## Ba-Cu-Ga compound Ba3Cu2Ga (P6_3/mmc)
r²SCAN results
remark: the magnetic order is undecided
net spin moment: 0.00 Bohr magnetons per atom

## Fe-Pt-Al compound Fe2Pt5Al (Cmmm)
r²SCAN results
net spin moment: 0.00 Bohr magnetons per atom